{"formula": "ordered Hf0.8Ti0.2N", "sg": "I4/m", "case": "(100) surface plane, 7.0 Å film", "xc": "MS1", "remark": "doubtful: it includes the strain energy of another functional's geometry", "surface energy [J/m2]": 2.0}
{"formula": "PbTe3", "sg": "P4/nmm", "case": "(100) surface plane, 13.4 Å film", "xc": "rev-vdW-DF2", "remark": "doubtful: it includes the strain energy of another functional's geometry", "surface energy [J/m2]": 0.3}
{"formula": "Pd2YSi2", "sg": "I4/mmm", "case": "(100) surface plane, 12.3 Å film", "xc": "MS-PBEl", "remark": "doubtful: it includes the strain energy of another functional's geometry", "surface energy [J/m2]": 1.6}
{"formula": "NiCoTe4", "sg": "C2/m", "case": "(010) surface plane, 7.7 Å film", "xc": "DFT (PBEsol)", "surface energy [J/m2]": 0.8}
{"formula": "CaAg3In", "sg": "I4mm", "case": "(100) surface, 4.1 Å film", "xc": "r2SCAN+SOC", "remark": "doubtful: it includes the strain energy of another functional's geometry", "surface energy [J/m2]": 0.8}
{"formula": "SrV3O8", "sg": "C2/m", "case": "(100) surface, 12.9 Å film", "xc": "DFT (PBEsol)", "surface energy [J/m2]": 1.1}
{"formula": "AlRhRuSi", "sg": "F-43m", "case": "(110) surface plane, 6.2 Å film", "xc": "DFT (PBEsol)", "surface energy [J/m2]": 1.9}
{"formula": "Sn4Ni2Co", "sg": "C2/m", "case": "(110) surface plane, 7.6 Å film", "xc": "MACE-MPA-0 (machine-learned potential)", "surface energy [J/m2]": 1.1}
{"formula": "Ni2CoVSi5", "sg": "Imm2", "case": "(100) surface plane, 3.8 Å film", "xc": "DFT (PBEsol)", "surface energy [J/m2]": 1.9}
{"formula": "Ga2Ni4La2Ca", "sg": "C2/m", "case": "(110) surface plane, 7.6 Å film", "xc": "DFT-LDA", "remark": "doubtful: it includes the strain energy of another functional's geometry", "surface energy [J/m2]": 1.4}
{"formula": "K2HgTe2", "sg": "C2/m", "case": "(010) surface, 14.1 Å film", "xc": "r2SCAN meta-GGA", "surface energy [J/m2]": 0.1}
{"formula": "CuAuZr", "sg": "P-6m2", "case": "(11-20) surface plane, 13.4 Å film", "xc": "MACE-MPA-0 (machine-learned potential)", "surface energy [J/m2]": 1.5}
{"formula": "Bi2In3Ca", "sg": "C2/c", "case": "(110) surface plane, 11.2 Å film", "xc": "HSE06 hybrid DFT", "remark": "doubtful: it includes the strain energy of another functional's geometry", "surface energy [J/m2]": 0.3}
{"formula": "Fe2LaSi", "sg": "R-3m", "case": "(11-20) surface plane, 6.1 Å film", "xc": "optPBE-vdW", "remark": "doubtful: it includes the strain energy of another functional's geometry", "surface energy [J/m2]": 1.6}
{"formula": "Rh3Al", "sg": "I4/mmm", "case": "(100) surface, 3.8 Å film", "xc": "HSE06 hybrid DFT", "remark": "doubtful: it includes the strain energy of another functional's geometry", "surface energy [J/m2]": 2.5}
{"formula": "Ga2In3P4Sb", "sg": "Cm", "case": "(010) surface plane, 4.1 Å film", "xc": "r2SCAN+D3(BJ)-ATM", "remark": "doubtful: it includes the strain energy of another functional's geometry", "surface energy [J/m2]": 0.6}
{"formula": "NiRu4Y5", "sg": "P4/mmm", "case": "(101) surface plane, 13.2 Å film", "xc": "r2SCAN+rVV10", "surface energy [J/m2]": 2.2}
{"formula": "Pd3Pt2Y", "sg": "R-3m", "case": "(0001) surface plane, 21.1 Å film", "xc": "DFT (PBEsol)", "surface energy [J/m2]": 1.6}
{"formula": "Al2Ag4Mg", "sg": "R-3m", "case": "(0001) surface plane, 13.9 Å film", "xc": "DFT (PBEsol)", "surface energy [J/m2]": 0.8}
{"formula": "RhSrF6", "sg": "R-3m", "case": "(11-20) surface plane, 10.8 Å film", "xc": "DFT (PBEsol)", "surface energy [J/m2]": 0.2}
{"formula": "RhRu5", "sg": "Cm", "case": "(010) surface plane, 5.4 Å film", "xc": "HSE06 hybrid DFT", "remark": "doubtful: it includes the strain energy of another functional's geometry", "surface energy [J/m2]": 3.6}
{"formula": "In2MgSr2", "sg": "P4/mbm", "case": "(100) surface plane, 7.9 Å film", "xc": "HISS", "remark": "doubtful: it includes the strain energy of another functional's geometry", "surface energy [J/m2]": 0.6}
{"formula": "AlB2-type titanium diboride", "sg": "P6/mmm", "case": "(10-11) surface plane, 8.1 Å film", "xc": "DFT (PBEsol)", "surface energy [J/m2]": 3.5}
{"formula": "Au5Pd7", "sg": "C2/m", "case": "(100) surface plane, 19.2 Å film", "xc": "r2SCAN meta-GGA", "surface energy [J/m2]": 1.4}
{"formula": "AlPdCaSi2", "sg": "I-4m2", "case": "(100) surface plane, 4.1 Å film", "xc": "DFT-LDA", "remark": "doubtful: it includes the strain energy of another functional's geometry", "surface energy [J/m2]": 1.3}
{"formula": "Ti3Nb2C5", "sg": "C2/m", "case": "(100) surface plane, 8.9 Å film", "xc": "r2SCAN+D3(BJ)-ATM", "surface energy [J/m2]": 4.1}
{"formula": "MoCrCN", "sg": "P-3m1", "case": "(11-20) surface plane, 4.1 Å film", "xc": "HSE06 hybrid DFT", "remark": "doubtful: it includes the strain energy of another functional's geometry", "surface energy [J/m2]": 3.2}
{"formula": "SrMnGe", "sg": "P4/nmm", "case": "(100) surface, 4.0 Å film", "xc": "HSE06 hybrid DFT", "remark": "doubtful: it includes the strain energy of another functional's geometry", "surface energy [J/m2]": 0.9}
{"formula": "double perovskite YSr2SbO6", "case": "(010) surface plane, 5.9 Å film", "xc": "r2SCAN meta-GGA", "surface energy [J/m2]": 1.3}
{"formula": "GaNi2Ca2C", "sg": "Immm", "case": "(100) surface plane, 6.0 Å film", "xc": "HSE06 hybrid DFT", "remark": "doubtful: it includes the strain energy of another functional's geometry", "surface energy [J/m2]": 1.4}
{"formula": "Ruddlesden-Popper strontium orthotitanate", "sg": "I4/mmm", "case": "(100) surface plane, 9.7 Å film", "xc": "DFT (PBEsol)", "surface energy [J/m2]": 1.1}
{"formula": "La3RhAg2In3", "sg": "P-62m", "case": "(10-10) surface, 13.0 Å film", "xc": "PET-OMAD-S (machine-learned potential)", "surface energy [J/m2]": 0.8}